DFT results

Formula & Space group & Case & Method & Remark & Surface energy γ [J m⁻²] \\
\hline
MnFe4Co & P3m1 & (11-20) surface, 6.1 Å film & GGA-PBEsol & doubtful & 3.4 \\
monoclinic Al1 As5 B1 Ga3 & Cm & (0 1 0) face, 7.7 Å film & r²SCAN+D3(BJ) & - & 0.9 \\
tetragonal Hg3 S4 Sn1 & I-42m & (1 0 0) face, 9.0 Å film & HSE & doubtful: it includes the strain energy of another functional's geometry & 0.3 \\
monoclinic Al1 N6 Sc4 Y1 & C2/m & (1 0 0) face, 4.7 Å film & GGA-PBEsol & doubtful: the cell's symmetry or starting geometry may have kept it from a lower structure & 3.1 \\